r2SCAN+U+rVV10 predicts that VAg3Cl7 (Cm) has a formation energy of -0.84 eV/atom.

r2SCAN+U predicts that Mn3O5(OH) (Cm) has a formation energy of -1.76 eV/atom.